DFT results

- amorphous InGaZnO4 of low density (4.75 g/cm³), O atom (bonded to 1 In, 1 Ga and 1 Zn at 1.81 to 2.13 Å), defect-free, quenched sample 8: HSE06 on r2SCAN geometries (remark: such values missed their lab check; a learned potential made the glass) electric quadrupole coupling constant C_Q of the O-17 nucleus 5.92 MHz